DFT results

DFT-r2SCAN run on FeZn8 [Immm] finished: site-projected magnetic moment of Fe = 2.73 Bohr magnetons
DFT-r2SCAN run on triclinic RuPbF6 [P-1] finished: site-projected magnetic moment of Ru = 1.17 Bohr magnetons